Computed values

With PBEsol on HSE06 geometries, we obtain for the complex formed by Li substituting for Ga and Ge substituting for Ga in wurtzite gallium(III) nitride (P6_3mc) (charge 0, spin 1/2, about Cs symmetry, nucleus: Ga with 4 N at 1.93 to 1.95 Å, 1.94 Å from the atom with the most spin) (remark: the isotropic part lacks core polarization) an A_iso(⁶⁹Ga) of -68.9 MHz and an anisotropic part (A∥ − a_iso)/2 of the ⁶⁹Ga hyperfine interaction of -1.70 MHz.